Crystal & Case & Functional & Remark & Result \\
\hline
gas-phase dissociative electron attachment e⁻ + AlMe(SiMe3) → Al(SiMe3) + CH3⁻ & - & PBE0-D3(BJ)//ωB97X-D3(BJ) & not checked against measurements & thermodynamic threshold (T = 0 K) 2.39 eV \\
monoclinic (P21/c) HfO2 with Sn on 3.12% of the cation sites & stress-free, one quasi-random Hf31SnO64 cell & PBEsol & not checked against measurements & orientationally averaged ε$_∞$ 4.95 \\
bare a-InGaZnO$_4$ surface & surface O atom (bonded to Ga, and to Mo of the adsorbate; 0.2 Å below the adsorbate-free surface's top heavy atom) beside intact adsorbed MoF6, adsorbate coverage of 0.86 per nm² & r2SCAN ΔSCF on r2SCAN+rVV10 geometries & its lab check passed, but had no case like this; one small patch, and a learned potential made the glass; partly dissociated, with a bond stretched by over 18%; a bond of the surface opens & initial-state contribution to the O 1s core-level shift relative to the substrate peak 1.97 eV \\
gas-phase dissociation SiH3(NEt2) → SiH3 + NEt2 & - & CCSD(T)//ωB97X-D3(BJ) & not checked against measurements & ΔE$_{diss}$(0 K) 3.79 eV \\